DFT results

ReO2 (Pa-3) was studied in GGA-PBE, where its density equals 11.74 g/cm³, its energy above competing phases equals 374 meV/atom, its cohesive energy equals 5.81 eV/atom and its states at Fermi level equals 0.10 per eV per atom. Experiment gives ReO2 (phase not stated) a density of 11.4 g/cm³ (orthorhombic).
Within r²SCAN+U, Mn2O6Te (P21212) is found to have a calculated band gap of 0.2 eV.
Within RPBE, LiBPO4F (P21) (compare: mixture) is found to have a volume in RPBE of 12.77 Å³ per atom and a formation energy in RPBE of -2.314 eV per atom.
Pb6PdTl (I4/m) was studied in r²SCAN, where its energy above competing phases equals 25 meV/atom.